First-principles data

W(110) with 0.9 F per nm² on its terrace, etch step *WF + *F → WF2(g) (the W is an adatom, and takes F from the terrace), 1.13 nm² cell; transition-state theory on r2SCAN+rVV10 (remark: not checked against measurements; the products lie above the transition state); log10 of the first-order rate constant k (s⁻¹) for crossing the barrier at 25 °C 3.1; log10 of the first-order rate constant k (s⁻¹) for crossing the barrier at 250 °C 7.2; log10 of the first-order rate constant k (s⁻¹) for crossing the barrier at 600 °C 9.4
reaction Ru(chd)* → Ru* + chd* on Al-terminated RuAl(100), chd: 1,3-cyclohexadiene; r2SCAN+rVV10//rev-vdW-DF2 (remark: this method puts whole depositions too far uphill); reaction energy at infinite separation of the adsorbed species 1.27 eV
N on O's site in amorphous In-Ga-Zn oxide (In:Ga:Zn = 2:2:1), at an O site originally bonded to In at 2.04 Å, In at 2.06 Å, In at 2.07 Å, Fermi level at the conduction band minimum, against ½N2 and ½O2; r2SCAN meta-GGA (remark: a learned potential made the glass; not checked against measurements, and a related check on crystals missed; one site in one model); formation energy of the defect in the +1 charge state 5.89 eV; formation energy of the defect in the -1 charge state 4.02 eV
amorphous Si3N4 with 4.3×10¹⁴ cm⁻² NH2 and 4.3×10¹⁴ cm⁻² NH, reaction Si(nBu)(OH)3 → C4H11O3Si* + H* (by O-H scission, opening one of the surface's Si-N bonds; Si(nBu)(OH)3 = butyltrihydroxysilane), A = 1.16 nm², P = 10 Pa; transition-state theory on rev-vdW-DF2//r2SCAN+rVV10 (remark: this method missed its lab check on sticking probabilities; crowded by its periodic images; its edge-sharing tetrahedra may be unusually reactive; one patch of a glass that a learned potential made; the slab has a lower form); Arrhenius activation energy of the reaction from the adsorbed state at 250 °C 0.95 eV; log10 of the rate constant from the adsorbed state in s⁻¹ at 250 °C 3.2; log10 of the rate constant of the reverse reaction in s⁻¹ at 250 °C -1.3; log10(forward TOF / s⁻¹) at 250 °C, without the back reaction -1.0